With r²SCAN, we obtain for Ca<sub>2</sub>Mg<sub>2</sub>SiGe<sub>5</sub> in Pm, no. 6 a formation energy of -0.2 eV/atom.